Calculated properties

When monoclinic Ca₄SrO₅ in C2/m, no. 12 is calculated with DFT-r2SCAN, the volume is 14.5 Å3/atom.
When hexagonal BiNiCa in P6₃/mmc, no. 194 is calculated with r2SCAN+rVV10, the magnetic moment is 0.17 μB per atom.
When orthorhombic SnInF₃ in P2₁2₁2₁, no. 19 is calculated with optB86b-vdW, the volume is 19.1 Å3/atom.
When H in an interstitial position (Hᵢ) in trigonal Al₃Pt₂ in P3̄m1, no. 164 is calculated with DFT-r2SCAN, the binding energy E_b of one inserted H atom is -0.80 eV, the lattice volume expansion due to a single hydrogen interstitial is 2.7 Å^3 and the change in total magnetic moment of the cell on adding one H atom is 0.00 μ_B.
When hexagonal Sc₂Cs₃Br₉ in P6₃/mmc, no. 194 is calculated with r2SCAN+rVV10, the theoretical bandgap is 3.28 eV.
When wurtzite aluminum phosphide is calculated with DFT-r2SCAN, the electronic part of the relative permittivity at the r²SCAN level is 7.37. In experiments on AlP (F-43m), the electronic permittivity is 7.54.
When the F–Si–O–Si–CH₃ dimer configuration under +1% strain is calculated with r2SCAN ΔSCF with a full core hole, the O 1s binding energy shift is -0.82 eV, the Si 2p binding energy shift of the left atom is 1.77 eV and the right-atom Si 2p core level shift is 1.04 eV.
We ran DFT-HSE06 on tetragonal CrGeTe₂ in P4/mmm, no. 123 and found that its magnetic moment is 1.01 μB per atom.
When the (101̄2) trigonal GaAcGe surface in P3̄m1, no. 164 is calculated with DFT-r2SCAN, the surface energy σ is 0.77 J/m2.
We ran DFT-r2SCAN on tetragonal Cu₉K₂S₆ in P422, no. 89 and found that its magnetic moment is 0.00 μB per atom.
When H in an interstitial position (Hᵢ) in orthorhombic cesium tin iodide (CsSnI₃) in Cmcm, no. 63 is calculated with r2SCAN+rVV10, against HSE06's band edges, the donor depth below E_c is 1.29 eV, the interstitial hydrogen acceptor energy E_A − E_V is 0.82 eV and the energy separation between the deepest defect level and the nearest band edge is 0.82 eV.
When the (101) tetragonal Au₂SrSi₂ surface in I4/mmm, no. 139 is calculated with DFT-PBE, the surface energy σ is 0.77 J/m2.
When aluminate sodalite Al₆Cd₄O₁₂Te is calculated with DFT-r2SCAN, the formation energy is -2.55 eV/atom.
When P on Si(111) is calculated with VASP (PBE), the grafting energy is 0.0749 eV per site, the ionization potential is 5.51 eV and the electron affinity (EA) is 4.94 eV.
When the H–Si(NH)–Si–NH₂ dimer under a strain of +1% is calculated with Quantum ESPRESSO (PBE, equivalent core), the right-atom Si 2p core level shift is 0.42 eV.
We ran DFT-PBEsol on TiN on a 1.2 nm/0.5 nm HfO₂/SiO₂ gate dielectric (3 C in the O plane) and found that its work of separation is 8.79 J/m2.